At the r2SCAN+U level, Ca2AlWO6 [P21/c] shows a sizes of spin moments (with spin-orbit coupling, W) of 0.42 μB and a net spin moment (with spin-orbit coupling) of 0.97 μB per formula unit.
At the r2SCAN+U level, Cs2NaPu3O12 [R-3m] shows a sizes of spin moments (with spin-orbit coupling, Pu) of 1.00 μB and a net spin moment (with spin-orbit coupling) of 0.97 μB per formula unit.
According to r2SCAN+U, MgMnUO6 [P42nm] has a sizes of spin moments (with spin-orbit coupling, Mn) of 2.63 μB and a net spin moment (with spin-orbit coupling) of 3.00 μB per formula unit.
At the r2SCAN+U level, Ce$_{6}$TaO$_{12}$ [R$\bar{3}$, No. 148] shows a sizes of spin moments (with spin-orbit coupling, Ce) of 0.77 μB and a net spin moment (with spin-orbit coupling) of 4.94 μB per formula unit.
According to r2SCAN, UPuN$_{2}$ [R$\bar{3}$m, No. 166] has a sizes of spin moments (with spin-orbit coupling, U) of 0.95 μB, a sizes of spin moments (with spin-orbit coupling, Pu) of 4.16 μB and a net spin moment (with spin-orbit coupling) of 3.63 μB per formula unit.
According to r2SCAN, CsNiPu$_{2}$S$_{4}$ [Cmcm, No. 63] has a sizes of spin moments (with spin-orbit coupling, Ni) of 0.84 μB, a sizes of spin moments (with spin-orbit coupling, Pu) of 4.53 μB and a net spin moment (with spin-orbit coupling) of 8.72 μB per formula unit.
According to r2SCAN, Y2FeIr2 [Immm] has a sizes of spin moments (with spin-orbit coupling, Fe) of 3.05 μB and a sizes of spin moments (with spin-orbit coupling, Ir) of 0.24 μB.
According to r2SCAN+U, Ba$_{2}$PdPuO$_{6}$ [R$\bar{3}$, No. 148] has a sizes of spin moments (with spin-orbit coupling, Pu) of 3.23 μB and a net spin moment (with spin-orbit coupling) of 3.82 μB per formula unit.
According to r2SCAN, Na$_{2}$NpS$_{3}$ [C2/m, No. 12] has a sizes of spin moments (with spin-orbit coupling, Np) of 2.77 μB.
At the r2SCAN+rVV10 level, NaTl$_{2}$PuCl$_{6}$ [P2$_{1}$/c, No. 14] shows a sizes of spin moments (with spin-orbit coupling, Pu) of 4.52 μB.
At the r2SCAN+rVV10 level, K2OsCOBr5 [Pnma] shows a sizes of spin moments (with spin-orbit coupling, Os) of 0.40 μB.
At the r2SCAN level, VRh$_{2}$Pt$_{8}$ [C2/m, No. 12] shows a sizes of spin moments (with spin-orbit coupling, V) of 1.00 μB, a sizes of spin moments (with spin-orbit coupling, Rh) of 0.52 μB, a sizes of spin moments (with spin-orbit coupling, Pt) of 0.15 μB and a net spin moment (with spin-orbit coupling) of 1.04 μB per formula unit.